Calculated properties

According to rev-vdW-DF2, 1H-TaS2 monolayer, free-standing, with one top-side S point vacancy and one Pb atom (relaxed adsorption configuration, approached from below) has a q_Bader(Pb) of 0.93 e, a Hirshfeld magnetic moment of Pb of 0.00 μ_B, a spin moment of the whole cell (N↑ − N↓) of 0 μ_B, a distance of closest approach between Pb and S atoms of 2.69 Å and a distance of closest approach between Pb and Ta atoms of 3.27 Å.
At the r2SCAN meta-GGA level, an interstitial Pb atom in porous organosilicate glass (SiCOH) with two methyls per three Si atoms (total charge +1, sample mean over the set of cells) (remark: the glass is a bond-switching model) shows a Bader charge of Pb in the initial state of the migration of 0.84 e, a total magnetic moment in the initial state of migration of 1 μ_B, a closest-atom distance from Pb at the starting site for migration of 2.56 Å and a strain energy of the amorphous host at the initial state of the hop of 0.50 eV.